Relaxed structures from a DFT study of InAlP2 (P-4m2) with Mg on 12.5% of the Al sites (1.4×10²¹ cm⁻³); ordered alloy, periodic array of neutral dopants, at the undoped r2SCAN lattice

They can include metastable forms, forms that only their symmetry keeps from distorting, and reference structures, such as a clean host or a free molecule. Many lattices were held, and may come from another functional.

A doped cell (Al7In8MgP16), relaxed in r2SCAN on the undoped crystal's lattice:
{"group": "I-42m", "cell": {"a": 11.36, "c": 11.388}, "sites": [["Al", "2b", 0, 0, 0.5], ["Al", "4c", 0, 0.5, 0], ["Al", "8i", 0.2476, 0.2476, 0.5024], ["In", "16j", 0.0014, 0.2511, 0.2499], ["Mg", "2a", 0, 0, 0], ["P", "8i", 0.1231, 0.1231, 0.6155], ["P", "8i", 0.1318, 0.1318, 0.118], ["P", "16j", 0.1245, 0.3748, 0.8875]]}
